Computed values

We ran r²SCAN on neutral antisite Ca on the La sublattice in calcium lanthanum aluminum nitride (Ca₂LaAlN) (P4/mmm) (supercell size: 30 atoms) and found that its average outward breathing displacement of the defect's nearest neighbours is 0.055 angstrom and its largest displacement magnitude among host-lattice atoms is 0.060 angstrom.
We ran r²SCAN on neutral antisite Ag on the Al sublattice (next to 8 Al and 4 Ti) in TiAgCuAl₉ intermetallic (P4mm) (supercell size: 24 atoms) and found that its average outward breathing displacement of the defect's nearest neighbours is -0.011 angstrom and its largest displacement magnitude among host-lattice atoms is 0.038 angstrom.
We ran r²SCAN on a neutral P-site vacancy (site 3 of 7) in indium gallium aluminum phosphide (InGa₃Al₃P₇) (R3m) (supercell size: 42 atoms) and found that its average outward breathing displacement of the defect's nearest neighbours is -0.169 angstrom and its largest displacement magnitude among host-lattice atoms is 0.496 angstrom.
When neutral antisite W on the Mo sublattice (site 1 of 2) in tungsten molybdenum selenide (WMo₃Se₈) (Imm2) (supercell size: 24 atoms) is calculated with r2SCAN+rVV10, the average outward breathing displacement of the defect's nearest neighbours is 0.000 angstrom and the largest displacement magnitude among host-lattice atoms is 0.008 angstrom.